DFT results

Mg2H2O3 (P-3m1, #164), neutral vacant H site (Va_H), vs. pure elements, 28 atoms/cell by r²SCAN+D3(BJ) -> energy of formation 2.79 eV
NbWSe4 (P-6m2, #187), neutral vacant Nb site (Va_Nb), vs. pure elements, 24 atoms/cell by rev-vdW-DF2 -> energy of formation 4.08 eV